First-principles data

formula; space group; theory; remark; result
Nb2W5Mo5; C2/m; SevenNet-0 (machine-learned potential); -; "Hill shear modulus 35.70 GPa; VRH-averaged elastic modulus E 102.6 GPa; Voigt-Reuss-Hill Poisson ratio ν_VRH 0.437"
rhombohedral KNa2Au3As2; R-3m; PET-OMAD-S+D3(BJ) (machine-learned potential); -; "Hill shear modulus 18.28 GPa; VRH-averaged elastic modulus E 47.79 GPa; elastic stiffness coefficient c11 66.71 GPa; elastic stiffness coefficient c12 30.78 GPa; elastic stiffness coefficient c13 26.29 GPa; elastic stiffness coefficient c33 71.32 GPa"
orthorhombic ordered Cd0.75Hg0.25Se; Amm2; PET-OMat-S (machine-learned potential); -; "Hill shear modulus 14.62 GPa; VRH-averaged elastic modulus E 39.42 GPa; Voigt-Reuss-Hill Poisson ratio ν_VRH 0.349; polycrystalline longitudinal elastic wave velocity vl 3.270 km s⁻¹; speed of sound (shear waves, polycrystal) 1.577 km s⁻¹; Debye temperature from elastic wave velocities 169.6 K"
orthorhombic ZnV2O6; Amm2; MACE-MPA-0 (machine-learned potential); -; "Hill shear modulus 19.19 GPa; VRH-averaged elastic modulus E 52.23 GPa; Voigt-Reuss-Hill Poisson ratio ν_VRH 0.361; polycrystalline longitudinal elastic wave velocity vl 5.357 km s⁻¹; speed of sound (shear waves, polycrystal) 2.501 km s⁻¹; Debye temperature from elastic wave velocities 333.9 K"
triclinic ordered Zn0.2Cd0.8S0.8Se0.2; P1; SevenNet-0+D3(BJ) (machine-learned potential); -; "Hill shear modulus 14.82 GPa; VRH-averaged elastic modulus E 41.08 GPa; highest zone-center phonon frequency of the computed cell 282.3 cm-1; ΔE_mix vs. I-4 Cd5S4Se and I-4 Zn5S4Se 3.028 meV atom⁻¹; Voigt-Reuss-Hill Poisson ratio ν_VRH 0.386; polycrystalline longitudinal elastic wave velocity vl 4.047 km s⁻¹"
monoclinic Ba8Pt3Pd2; C2/m; PET-OMAD-S (machine-learned potential); -; "Hill shear modulus 10.98 GPa; VRH-averaged elastic modulus E 28.87 GPa; Voigt-Reuss-Hill Poisson ratio ν_VRH 0.314; polycrystalline longitudinal elastic wave velocity vl 2.550 km s⁻¹; speed of sound (shear waves, polycrystal) 1.328 km s⁻¹; Debye temperature from elastic wave velocities 130.6 K"
monoclinic Cd3Hg9S10Se2; Pm; PET-OMAD-S (machine-learned potential); -; "Hill shear modulus 14.21 GPa; VRH-averaged elastic modulus E 39.37 GPa; highest zone-center phonon frequency of the computed cell 284.0 cm-1; ΔE_mix vs. R3m Cd6S5Se and R3m Hg6S5Se 0.722 meV atom⁻¹; Voigt-Reuss-Hill Poisson ratio ν_VRH 0.385; polycrystalline longitudinal elastic wave velocity vl 3.283 km s⁻¹"
monoclinic NbMoHfTiO8; P2; PET-OMat-S (machine-learned potential); -; "Hill shear modulus 40.36 GPa; VRH-averaged elastic modulus E 112.0 GPa; highest zone-center phonon frequency of the computed cell 798.7 cm-1; ΔE_mix vs. C222 NbMoTi2O8 and C222 NbMoHf2O8 0.854 meV atom⁻¹; Voigt-Reuss-Hill Poisson ratio ν_VRH 0.388; polycrystalline longitudinal elastic wave velocity vl 6.281 km s⁻¹"
LaLuO3; P63/mmc; SevenNet-l3i5 (machine-learned potential); -; "Hill shear modulus 56.76 GPa; VRH-averaged elastic modulus E 148.2 GPa; elastic stiffness coefficient c11 207.0 GPa; elastic stiffness coefficient c12 106.9 GPa; elastic stiffness coefficient c13 83.47 GPa; elastic stiffness coefficient c33 184.4 GPa"
monoclinic In4AsP3S8Se8; C2; PET-OMat-S+D3(BJ) (machine-learned potential); -; "Hill shear modulus 10.49 GPa; VRH-averaged elastic modulus E 27.21 GPa; highest zone-center phonon frequency of the computed cell 544.1 cm-1; ΔE_mix vs. C2 InPS2Se2 and C2 InAsS2Se2 0.374 meV atom⁻¹; Voigt-Reuss-Hill Poisson ratio ν_VRH 0.297; polycrystalline longitudinal elastic wave velocity vl 2.984 km s⁻¹"
trigonal K2Pb2Ge2O7; P-3; MACE-MPA-0 (machine-learned potential); -; "Hill shear modulus 18.96 GPa; VRH-averaged elastic modulus E 48.79 GPa; elastic stiffness coefficient c11 80.13 GPa; elastic stiffness coefficient c12 33.87 GPa; elastic stiffness coefficient c13 14.33 GPa; elastic stiffness coefficient c33 64.36 GPa"
hexagonal Ru6GaGe; P-6m2; PET-OMAD-S (machine-learned potential); doubtful: the cell is unstable against strain in DFT; "Hill shear modulus 81.92 GPa; VRH-averaged elastic modulus E 223.6 GPa; Voigt-Reuss-Hill Poisson ratio ν_VRH 0.365; polycrystalline longitudinal elastic wave velocity vl 5.783 km s⁻¹; speed of sound (shear waves, polycrystal) 2.666 km s⁻¹; Debye temperature from elastic wave velocities 375.7 K"